DFT results

DD-RSH-CAM run on cubic boron monoarsenide [F-43m], Cu replacing B finished: distance from the Cu atom to its nearest neighbour, As (charge -2) = 2.20 Å, displacement of the Cu atom from the lattice site (charge -2) = 0.01 Å
DD-RSH-CAM run on AlIn3As4 [P-43m, cubic], Cu_Al, atomically ordered alloy finished: distance from the Cu atom to its nearest neighbour, As (charge 0) = 2.47 Å, displacement of the Cu atom from the lattice site (charge 0) = 0.01 Å, distance from the Cu atom to its nearest neighbour, As (charge -1) = 2.48 Å, displacement of the Cu atom from the lattice site (charge -1) = 0.01 Å, distance from the Cu atom to its nearest neighbour, As (charge -2) = 2.42 Å, displacement of the Cu atom from the lattice site (charge -2) = 0.01 Å